ZrMo$_{3}$S$_{7}$Cl in P1, near configuration; optB88-vdW; electronic DOS in a window of about ±0.4 eV centered on the Fermi energy: 0.193 states/eV per atom
hafnium titanium selenide (Hf$_{3}$TiSe$_{8}$) in R$\bar{3}$m; r2SCAN+D3(BJ); atomic volume: 24.9 Å³/atom
Mg$_{4}$Ti$_{2}$SiGeN$_{8}$ in Pm; LDA (remark: doubtful: it includes the strain energy of another functional's geometry); ΔE$_{mix}$ vs. Pmn21 Mg$_{2}$TiSiN$_{4}$ and Pmn21 Mg$_{2}$TiGeN$_{4}$: 2.001 meV atom⁻¹
Ti-W-Cu-Al compound Ti$_{2}$WCu$_{4}$Al in P2$_{1}$/m, (1 0 0) surface plane, 11.6 Å thick layer; OFR2 (remark: doubtful: it includes the strain energy of another functional's geometry); specific surface energy: 2.27 J/m^2
Pd-Ni-Al compound Pd$_{6}$NiAl$_{2}$ in Fmmm; PBEsol; heat of formation: -0.57 eV/atom
titanium oxide (Ti$_{5}$O$_{2}$) in C2/c, (0 0 1) surface plane, 13.4 Å thick layer; r2SCAN+rVV10 (remark: doubtful: it includes the strain energy of another functional's geometry); specific surface energy: 2.47 J/m^2
indium gallium antimonide (In$_{5}$Ga$_{3}$Sb$_{8}$) in P1, $\mathrm{Sn_{Ga}}$ defect (site 3 of 3), 1 of 6 replaced; r²SCAN (remark: doubtful); energy of substitution: 0.77 eV
Ta-Ru-Co-Al compound TaRu$_{3}$Co$_{2}$Al$_{4}$ in Amm2, (0 1 0) surface plane, 8.4 Å thick layer; BEEF-vdW; electronic DOS in a window of about ±0.2 eV centered on the Fermi energy: 0.611 states/eV per atom; spin polarisation of the electronic states near the Fermi level: -0.73 %; largest single-site spin moment (m$_{max}$): 0.452 Bohr magnetons
magnesium mercury zinc sulfide (MgHgZnS$_{3}$) in C2, $\mathrm{Au_{Hg}}$ defect, 1 of 5 replaced; r²SCAN; computed maximum gap around the Fermi energy: 1.122 eV; computed gap between the highest occupied and lowest unoccupied levels: 0.236 eV
calcium gallium iodide (CaGaI$_{3}$) in C2/m, $\mathrm{V_{Ga}}^{0}$ defect, 30 atoms per supercell; r²SCAN; mean outward displacement of first-shell atoms from the defect site: 0.040 Å; largest displacement magnitude among host-lattice atoms: 0.208 Å
Ni-Cu-In compound Ni$_{4}$CuIn in F$\bar{4}$3m, $\mathrm{N_{i}}^{0}$ defect, 24 atoms per supercell; HSE06 (remark: not the ground state; doubtful); electronic DOS in a window of about ±0.4 eV centered on the Fermi energy: 0.557 states/eV per atom
C-type lutetium pyrosilicate, $\mathrm{Li_{Si}}$ defect, 1 of 6 replaced; DD-r2SCANH; computed gap between the highest occupied and lowest unoccupied levels: 3.036 eV; net spin magnetisation per cell: 3 Bohr magnetons; largest single-site spin moment (m$_{max}$): 0.801 Bohr magnetons
W2Pt3Pd in Pmm2, (110) surface, 6.8 Å film; PBEsol; specific surface energy: 2.35 J/m^2
HgZn$_{7}$SeTe$_{7}$ in Pm, $\mathrm{Sb_{Te}}$ defect (site 3 of 7), 1 of 14 replaced; HSE06 (remark: doubtful: it includes the strain energy of another functional's geometry); energy of substitution: 1.53 eV
Pd-Au-Sn compound Pd$_{2}$AuSn$_{4}$ in R$\bar{3}$m, $\mathrm{Au_{Pd}}^{0}$ defect, vs. pure elements, 28 atoms/cell; rev-vdW-DF2 (remark: doubtful: it includes the strain energy of another functional's geometry); E$_{f}$: 0.74 eV
Pt5NiAl9 in P3m1, neutral Ni-on-Al antisite (site 3 of 9), 45-atom cell, from the pure elements; PET-OMat-S (machine-learned potential); E$_{f}$: 1.71 eV